Computed values

When In2Si2O7 (#227) is calculated with r2SCAN, the formation energy is -2.40 eV/atom.
We ran HSE06 on Hf2NiAl (#25) and found that its formation energy is -0.28 eV/atom.
We ran PET-MAD-S 1.6 (machine-learned potential) on InB4As5 (#44) and found that its formation energy is 0.02 eV/atom.
We ran PBEsol on LiMn2IO6 (R3) and found that its formation energy is -1.29 eV/atom.
When HgBiOTe (C2) is calculated with PBEsol, the formation energy is -0.57 eV/atom.
We ran HSE06 on Na2SrGeCl6 (#146) (remark: doubtful: it includes the strain energy of another functional's geometry) and found that its formation energy is -1.79 eV/atom.
We ran LDA on B2In2PAs3 (#8) (remark: doubtful: it includes the strain energy of another functional's geometry) and found that its formation energy is 0.22 eV/atom.
When Mo6ZnSi (#200) is calculated with PBEsol, the formation energy is -0.20 eV/atom.
We ran vdW-DF2 on ZnIr2Sn2 (#164) and found that its formation energy is -0.03 eV/atom.
We ran HSE06 on Ti3PtN (#47) and found that its formation energy is -1.19 eV/atom.
When ScVF6 (#225) is calculated with r2SCAN, the formation energy is -3.73 eV/atom.
When Ca2CuAuN (#123) is calculated with LDA, the formation energy is -0.75 eV/atom.